Computed values

Compound & Case & Theory & Remark & Result \\
\hline
bare Mo(110) & band of the Mo-O stretch of O bonded to C and Mo (one mode per cell) at the reacting site after the step W(CO)6 → W(CO)5* + CO*, 1.1 nm² cell & r2SCAN+rVV10 & not checked against measurements; the product may have lower forms & IR intensity per cell with the field normal to the surface 1.7 km/mol \\
clean Si(001)-2×1 & band of the O-H stretch of OH bonded to Si (one mode per cell) at the reacting site after the step H2O(g) → OH* + H* (at the two atoms of one dimer (bare Si and bare Ge)), 2.4 nm² cell & DFT-PBEsol & not checked against measurements; the product may have lower forms & IR intensity per cell with the field normal to the surface 12 km/mol \\
β-Si$_{3}$N$_{4}$(0001) (NH$_{2}$: 6.0 nm⁻², NH: 6.0 nm⁻²) & band of the symmetric N-H stretch of weakly hydrogen-bonded NH2 bonded to Si (one mode per cell) at the reacting site after the step N-HfCl3* + N2H4 → N-HfCl2(NHNH2)* + HCl (earlier: HfCl4 binds at N-H and loses Cl as HCl), 1.5 nm² cell & DFT-PBEsol & not checked against measurements; the product may have lower forms; rough, from few k-points & sum of the two in-plane components of the infrared intensity per cell 240 km/mol \\
hydroxylated α-cristobalite SiO$_{2}$(101) (single silanols, 4.9 OH/nm²) & band of the Si-O stretch of O bonded to Mg and Si (the higher in wavenumber of 2 such; one mode per cell) at the reacting site before the step Mg-O-H* + HfCl4 → Mg-O-HfCl3* + HCl (earlier: MgCp2 binds at O-H and loses Cp as CpH, then H2O replaces the grafted group's Cp with OH, releasing CpH), 1.6 nm² cell & DFT-PBEsol & not checked against measurements; other bonds also changed, which the equation doesn't show & IR intensity per cell with the field normal to the surface 270 km/mol \\
pristine Ir(111) & band of the bend of CH bonded to two C and Ru (the 5th highest in wavenumber of 5 such; 3 modes per cell) at the reacting site after the step Ru(EtCp)2 → C14H17Ru* + H* (Ru(EtCp)2 dissociates at a C-H bond of an ethyl's CH3), 1.0 nm² cell & DFT-PBEsol & not checked against measurements; the product may have lower forms & IR intensity per cell with the field normal to the surface 11 km/mol \\
pristine W(110) & band of the antisymmetric W-O stretch of O bonded to Mo and two W (one mode per cell) at the reacting site after the step MoO2Cl2 → MoO2Cl* + Cl*, 1.1 nm² cell & rev-vdW-DF2 & not checked against measurements; the product may have lower forms & IR intensity per cell with the field normal to the surface 0.9 km/mol \\
a-InGaZnO$_{4}$ (6.9 OH/nm²) & band of the O-H stretch of OH bonded to two Zn (one mode per cell) at the reacting site before the step O-H* + MoO2Cl2 → O-MoO2Cl* + HCl, 1.2 nm² cell & DFT-PBEsol & not checked against measurements; one small patch, and a learned potential made the glass & IR intensity per cell with the field normal to the surface 15 km/mol \\
2×1-reconstructed (100) face of germanium with one hydrogen atom chemisorbed on every dimer atom & band of the antisymmetric C-H stretch of CH3 bonded to N (6 modes per cell) at the reacting site after the step Ge-H* + Hf(NEtMe)4 → Ge-Hf(NEtMe)3* + HNEtMe, 1.3 nm² cell & r2SCAN+rVV10 & not checked against measurements; the product may have lower forms & IR intensity per cell with the field normal to the surface 24 km/mol \\
fluorinated wurtzite ZnO(10-10), with 11.9 F per nm² & band of the antisymmetric Zn-F stretch of F bonded to three Zn (mixed with the skeletal bend at Zn bonded to four F and O; skeletal bend at Zn bonded to two F and two O; 10 modes per cell), 1.3 nm² cell & DFT-PBEsol & not checked against measurements; less sure, as it couples to atoms that were held & IR intensity per cell with the field normal to the surface 13 km/mol \\
pristine Al(111) & band of the umbrella of CH3 bonded to N (2 modes per cell) at the reacting site after the step SiMe3(NMe2) → SiMe3* + NMe2*, 1.1 nm² cell & rev-vdW-DF2 & not checked against measurements; the product may have lower forms & IR intensity per cell with the field normal to the surface 1.2 km/mol \\
pristine Ru(0001) & band of the skeletal bend at CH bonded to two C and Ru (mixed with the skeletal bend at Ru bonded to five C and three Ru; bend of CH bonded to two C and Ru; the highest in wavenumber of 3 such; 2 modes per cell) at the reacting site after the step RuCp2 → Ru(C5H5)* + C5H5*, 1.0 nm² cell & DFT-PBEsol & not checked against measurements; the product may have lower forms & IR intensity per cell with the field normal to the surface 0.2 km/mol \\
hydroxylated m-HfO$_{2}$($\bar{1}$11) with 2.3 terminal and 2.3 bridging OH groups per nm² & band of the skeletal bend at N bonded to two C, Hf and Si (mixed with the skeletal bend at Si bonded to two C, N and O; Hf-O stretch of O bonded to Hf and Si; one mode per cell) at the reacting site after the step O-H* + SiMe2(NMe2)2 → O-SiMe2(NMe2)* + HNMe2, 1.3 nm² cell & r2SCAN+rVV10 & not checked against measurements; the product may have lower forms & IR intensity per cell with the field normal to the surface 0.0 km/mol \\